Computed values

Compound & System & Theory & Remark & Result \\
\hline
amorphous InGaZnO4 & reaction In-O + NH3 → In-NH2 + H-O of one molecule with one In-O bond, at one 2.27 Å bond picked for a low product, with the attacked In bonded to 5 O, and the leaving O to 1 Ga, 2 Zn and 1 In at angles of 90°, 95° and 118° to the bond & transition-state theory on r2SCAN+rVV10 & not checked against measurements; a learned potential made the glass; other bonds change too; may be several orders of magnitude too high; the search is unsure in glasses with a metal; the attacked bond doesn't fully break; includes a lasting rearrangement of the glass; no tunnelling or back reaction & reaction rate per bond at 25 °C in equilibrium with a gas reservoir at 1 bar (log10 of the value in s⁻¹) -23.8 \\
B- and P-doped silica glass with B:P:Si = 3:2:14 (simulated as Si28B6P4O75) & reaction B-O + CH3OH → B-OCH3 + H-O of one molecule with one B-O bond, B–O scission at a site chosen as representative, 1.36 Å bond, target B bound to 3 O, leaving-group O shared by 1 B and 1 Si with a bridging angle of 139° & transition-state theory on r2SCAN+rVV10 & not checked against measurements; the glass is a bond-switching model; other bonds change too; may be several orders of magnitude too high; no tunnelling or back reaction & reaction rate per bond at 25 °C in equilibrium with a gas reservoir at 1 bar (log10 of the value in s⁻¹) -16.5 \\
amorphous SiBCN with 8% H (modelled as Si28B24N54C8H10) & reaction B-C + CH3OH → B-OCH3 + H-C of one molecule with one B-C bond, at one 1.6 Å bond picked as typical, with the attacked B bonded to 2 N and 1 C, and the leaving C to 2 B and 2 Si at angles of 92°, 118° and 121° to the bond & transition-state theory on r2SCAN+rVV10 & not checked against measurements; the glass is a bond-switching model; other bonds change too; this glass's gap and easiest reactions may be those of defects; no tunnelling or back reaction & reaction rate per bond at 400 °C in equilibrium with a gas reservoir at 1 bar (log10 of the value in s⁻¹) -14.9; reaction rate per bond at 900 °C in equilibrium with a gas reservoir at 1 bar (log10 of the value in s⁻¹) -7.1 \\
LaAlO3 (amorphous) & reaction Al-O + H2 → Al-H + H-O of one molecule with one Al-O bond, one typical bond, r(Al–O) = 1.78 Å, CN(attacked Al) = 4 O, CN(leaving O) = 2 Al + 1 La, θ at O = 114°, 122° relative to the bond & transition-state theory on r2SCAN+rVV10 & not checked against measurements; a learned potential made the glass; other bonds change too; the search is unsure in glasses with a metal; no tunnelling or back reaction & reaction rate per bond at 400 °C in equilibrium with a gas reservoir at 1 bar (log10 of the value in s⁻¹) -10.1; reaction rate per bond at 900 °C in equilibrium with a gas reservoir at 1 bar (log10 of the value in s⁻¹) -2.9 \\